Formula & Space group & System & Theory & Remark & Result \\
\hline
AlSiP & R3m & - & PBEsol0 & - & calculated band-gap energy 2.43 eV \\
In$_2$NPSc$_4$Y$_2$ & I4/mmm, tetragonal & - & HSE06 hybrid DFT & - & bulk modulus B$_0$ 86 GPa \\
Co$_2$FeGa & P4/mmm, tetragonal & - & DFT (PBEsol) & without LO-TO splitting & highest-frequency Γ mode without LO–TO splitting 297 cm⁻¹ \\
Cs2RbTlPd2S4 & Cm & +3.38% shear strain between [001] and [010] & r2SCAN meta-GGA & - & average nearest-neighbor distance ⟨d$_{NN}$⟩ 2.746 angstrom; shortest Rb–neighbor distance in the first coordination shell 3.431 angstrom; distance from rubidium to the furthest atom in its first coordination sphere 4.538 angstrom \\
MoPd$_3$ & Pmmn, orthorhombic & - & HSE06 hybrid DFT & - & lowest Γ-point phonon frequency excluding acoustic modes (imaginary reported as negative) 102.5 cm⁻¹ \\
AgAl$_5$Cu$_4$ & P4/mmm, tetragonal & - & DFT (PBEsol) & without LO-TO splitting & highest-frequency Γ mode without LO–TO splitting 282 cm⁻¹ \\
AlGaSr$_2$ & R3m, rhombohedral & - & optB88-vdW & - & density of states within about 0.2 eV of the Fermi energy 0.512 states/eV per atom; isotropic shear modulus μ (Hill approximation) 15.37 GPa; aggregate Young's modulus Y (VRH) 38.47 GPa; elastic tensor component C$_{11}$ 68.17 GPa; elastic tensor component C$_{12}$ 11.44 GPa; elastic tensor component C$_{13}$ 9.82 GPa \\
AgMgZn$_4$ & P$\bar{6}$, hexagonal & - & MACE-MPA-0 (machine-learned potential) & - & volume per atom 16.1 Å³/atom \\
Cd4Hg3S6Se & R3m & - & Stillinger-Weber (force field) & - & volume per atom 25.4 Å³/atom \\
AuBa$_2$O$_6$Y & Fm$\bar{3}$m, cubic & - & DFT (PBEsol) & - & static k value 20.5 \\
Lu2Se3 & P21/m & - & SevenNet-l3i5+D3(BJ) (machine-learned potential) & - & relative total energy (R$\bar{3}$c phase taken as zero) 37.38 meV per atom \\
TiNbTaC3 & Imm2 & - & r2SCAN meta-GGA & - & density of states within about 0.2 eV of the Fermi energy 0.303 states/eV per atom; direction-averaged Drude plasma frequency 6.421 eV; orientationally averaged ρλ figure of merit 9.111 10⁻¹⁶ Ω m² \\
AlIn$_4$N$_5$ & I$\bar{4}$m2, tetragonal & - & PET-OMat-S (machine-learned potential) & without LO-TO splitting & highest-frequency Γ mode without LO–TO splitting 614 cm⁻¹ \\
I$_4$LiNa$_2$Tl & Cmmm, orthorhombic & - & r2SCAN meta-GGA & - & static k value 13.8 \\
MgCN2 & R-3m & +3% uniaxial strain along [0001] & TASK & - & calculated min. direct gap 6.024 eV \\
ZnGaAlS2O2 & C2 & +1% biaxial strain in the (001) plane & B1WC & - & volume per atom 16.3 Å³/atom \\